A Zn atom (bonded to 4 O; 2.98 Å from the defect) at an O vacancy (charge 0; the missing O was bonded to 1 In, 1 Ga and 1 Zn; nearest metals Ga at 1.4 Å, Zn at 1.8 Å, In at 2.2 Å, Zn at 3.0 Å and In at 3.5 Å) in low-density a-InGaZnO4 (ρ = 5.24 g/cm³) was studied in r2SCAN (remark: such values missed their lab check; a learned potential made the glass), where its ⁶⁷Zn quadrupole coupling constant (C_Q) equals 25.3 MHz and its asymmetry parameter of the nuclear quadrupole interaction equals 0.70.